Computed values

## 4H-silicon carbide (P63mc, hexagonal), Sn_C center, Wyckoff 2b site, 4-fold coordinated by Si, mean neighbour distance 1.88 Å
DD-RSH-CAM results
remark: a charge may not be stable
highest stable charge state: 3 e

## gas-phase reaction Ti(OMe)3(OEt) → Ti(OH)(OMe)3 + C2H4
transition-state theory on PBE0-D3(BJ) results
remark: not checked against measurements
log10 of the high-pressure-limit rate constant in s⁻¹ at 200 °C: -15.5
log10 of the high-pressure-limit rate constant in s⁻¹ at 300 °C: -10.3
log10 of the high-pressure-limit rate constant in s⁻¹ at 400 °C: -6.7

## V_O near the SiO2/Si0.75Ge0.25(110) interface, Si0.75Ge0.25 strained to Si, distance to interface 2 = 4.7 Å, in a-SiO2, Si coordination number 2
HSE06 results
remark: one site in one model; one charge is only metastable; this method missed its lab check
defect transition level (+2/0) above EV of Si0.75Ge0.25: -1.25 eV
energy from the +2/0 defect transition level up to the Si0.75Ge0.25 CBM: 2.14 eV
defect level (+2/0) above EV of a-SiO2: 2.61 eV
E_CBM(a-SiO2) − ε(+2/0): 4.86 eV
defect transition level (+1/0) above EV of Si0.75Ge0.25: -2.83 eV
energy from the +1/0 defect transition level up to the Si0.75Ge0.25 CBM: 3.72 eV

## W/o-Hf0.5Zr0.5O2/W stack in short circuit ((001)-oriented Pca2_1 film, (110)-oriented metal), single-domain cation-ordered film of 10 cation layers, sharp interfaces, bcc W electrodes strained to the film lattice, P relative to cubic fluorite
PBEsol with a finer k-mesh on r²SCAN+rVV10 geometries results
remark: the same calculation in HSE06 missed its lab check
Φn (P pointing away from the interface): 1.32 eV
Schottky barrier for electrons ΦBn (P toward the contact): 1.64 eV
hole barrier height for polarization directed away from the interface: 2.72 eV
Schottky barrier for holes ΦBp (P toward the contact): 2.40 eV

## gas-phase dissociation Sn(NEtMe)3 → Sn(NEtMe)2 + NEtMe
ωB97M-V//ωB97X-D3(BJ) results
remark: not checked against measurements
bond dissociation energy D_0: 0.75 eV

## BN (F-43m), Sc on B's site at the coherent twin boundary on (111), a rotation twin, charge 0
r2SCAN results
remark: not checked against measurements
E_seg at the site nearest the fault plane, negative for binding: -0.124 eV
minimum segregation energy among sites near the fault, negative if attractive: -0.576 eV
change in fault energy per 1% of sites, estimated for a dilute random solid solution: -13.3 mJ/m²

## gas-phase reaction SiCl4 + NH3 → SiCl3(NH2) + HCl
PBE0-D3(BJ) results
heat of reaction at 298 K (ΔH, negative if exothermic): 17.2 kJ/mol
ΔS of reaction at T = 298 K and p = 1 bar: 21 J/(mol K)

## (3-aminopropyl)triethoxysilane adsorbed on β-Si3N4(0001) with 6.0 NH2 and 6.0 NH per nm², adsorbed without dissociation, 0.67/nm²
r²SCAN+rVV10 results
remark: not checked against measurements
adsorption energy, defined as E(adsorbate/surface) − E(surface) − E(free adsorbate): -1.00 eV